First-principles data

Compound	Space group	Case	Functional	Remark	Directionally averaged hole effective mass (harmonic mean) [m₀]
Sb2OS2	C2/m	freestanding sheet, 1-layer-thick film	rev-vdW-DF2	doubtful	3.653
2H-WTe2	P63/mmc	sheet, 1 layer	rVV10	-	0.422